Calculated properties

Compound, Symmetry, System, Functional, Remark, Result
(100) La₅CoAu₂ surface, "Pbam, #55", slab thickness = 13.5 Å, HSE06 hybrid DFT, -, electron work function 2.60 eV
Ru₂Pt₂NiAl₅, "P4/mmm, #123", "neutral Al on the Pt site (Al_Pt), 40-site supercell", PBEsol+DMFT, -, largest persistent d-electron local moment in the paramagnet 0.090 μ_B; maximum short-time (τ = 0) d-shell moment 1.375 μ_B
Ru₂BiO₆, "P3̄1m, #162", "neutral missing Ru atom (v_Ru), 27-atom cell, μi = μi(pure element)", DFT (PBEsol), -, formation energy E_f 3.15 eV
Pb2CdS3, Cmcm, -, r2SCAN meta-GGA, -, volume per atom 24.7 Å3/atom
(112̄0) CaNiO₃ surface, "R3̄c, #167", slab thickness = 5.3 Å, HSE06 hybrid DFT, -, calculated min. direct gap 1.292 eV
(110) Pb₂SeTe surface, "I4₁/amd, #141", slab thickness = 8.9 Å, r2SCAN meta-GGA, -, E_surf 0.25 J/m²
Hf₃TaN₄, "Pmm2, #25", "neutral missing Ta atom (v_Ta), 32-site supercell", DFT (PBEsol), -, density of states within about 0.4 eV of the Fermi energy 0.275 states/eV per atom
Mg₅ZnGe₃O₁₂, "P1, #1", -, PBEsol+D3(BJ), doubtful: it includes the strain energy of another functional's geometry, "energy of mixing ΔE_mix (reference states: Zn₂GeO₄ and Mg₂GeO₄, both in space group R3̄) -1.529 meV per atom"
(100) CdZn₄S₃Se₂ surface, "I4̄m2, #119", slab thickness = 5.9 Å, r2SCAN meta-GGA, -, mean nearest-neighbor separation 2.352 Å; extent of the slab's atomic coordinates along the surface normal 4.535 Å; shortest interatomic contact 2.276 Å
Y₂ZrP₃, "I4/mmm, #139", "neutral Zr self-interstitial (Zrᵢ), 30-site supercell", OFR2, "doubtful: the average over energy may be far from the value at the Fermi level itself, and can even change the other way", density of states within about 0.4 eV of the Fermi energy 0.317 states/eV per atom
(100) WTiSi₂ surface, "Pmn2₁, #31", slab thickness = 4.0 Å, r2SCAN meta-GGA, -, electron work function 4.57 eV
Co₂PdNi₂, "I4/mmm, #139", -, DFT (PBEsol), -, volume per atom 11.3 Å3/atom
copper germanium selenide, "Cmc2₁, #36", -, SevenNet-0 (machine-learned potential), -, softest optical mode frequency at q = 0 (negative if unstable) 42.62 cm^-1
Ca₃Sc₂HfAs₆, "C2/m, #12", "neutral Hf on the As site (Hf_As) (site 2 of 2), 36-site supercell", r2SCAN meta-GGA, -, mean outward NN displacement Δr around the defect 0.232 Å; max. displacement of host atoms 0.603 Å
Ti₂TaFe, "P4/mmm, #123", -, PET-OMat-S (machine-learned potential), -, E_form -0.16 eV/atom
zinc perrhenate, "P3̄m1, #164", -, rev-vdW-DF2, doubtful, hole conductivity effective mass (directional harmonic mean) 2.491 m₀